DFT results

SrNi2As2 in I4/mmm by optB88-vdW → density of states N(E) averaged over approximately E$_F$ ± 0.2 eV 0.624 states/eV per atom
ordered Si$_{0.5}$Ge$_{0.25}$Sn$_{0.25}$ in P3m1 by DFT (PBEsol) → density of states N(E) averaged over approximately E$_F$ ± 0.2 eV 0.048 states/eV per atom
TaTi$_3$C$_2$N$_2$ in I4/mmm by r2SCAN meta-GGA → density of states N(E) averaged over approximately E$_F$ ± 0.2 eV 0.342 states/eV per atom
WSi$_3$C$_4$ in Amm2, -4.5% (001) biaxial strain by DFT (PBEsol) → density of states N(E) averaged over approximately E$_F$ ± 0.2 eV 0.267 states/eV per atom, energy difference ΔE with respect to the unstrained lattice 46.62 meV atom⁻¹, ⟨σ$_∥$⟩ (tension positive) -16.36 GPa
RuPt2Au in P4/mmm by HISS → density of states N(E) averaged over approximately E$_F$ ± 0.2 eV 0.620 states/eV per atom, mean Fermi velocity ⟨v$_F$⟩ 5.428 10⁵ m/s
LaRhGa in C2/m by r²SCAN+rVV10 → density of states N(E) averaged over approximately E$_F$ ± 0.2 eV 0.579 states/eV per atom
RhCu in P4/nmm by HSE06 hybrid DFT (remark: doubtful: the k-mesh, or the interpolation on it, may be too coarse) → density of states N(E) averaged over approximately E$_F$ ± 0.2 eV 0.469 states/eV per atom, mean Fermi velocity ⟨v$_F$⟩ 5.834 10⁵ m/s
ordered YHf$_{0.5}$Ti$_{1.5}$Ir$_2$ in C222 by r2SCAN meta-GGA → density of states N(E) averaged over approximately E$_F$ ± 0.2 eV 0.943 states/eV per atom
TiTa2C2 in Immm, on the lattice of HfTa2C2 by r2SCAN meta-GGA → density of states N(E) averaged over approximately E$_F$ ± 0.2 eV 0.360 states/eV per atom
ZrWAg in P4/nmm by HSE06 hybrid DFT → density of states N(E) averaged over approximately E$_F$ ± 0.2 eV 0.398 states/eV per atom
IrRh$_2$Pt in I$\bar{4}$m2 by WC → density of states N(E) averaged over approximately E$_F$ ± 0.2 eV 1.324 states/eV per atom, mean Fermi velocity ⟨v$_F$⟩ 4.148 10⁵ m/s
GeTe$_3$ in P4/mmm by HSE06 hybrid DFT (remark: doubtful: the k-mesh, or the interpolation on it, may be too coarse) → density of states N(E) averaged over approximately E$_F$ ± 0.2 eV 0.287 states/eV per atom, mean Fermi velocity ⟨v$_F$⟩ 15.06 10⁵ m/s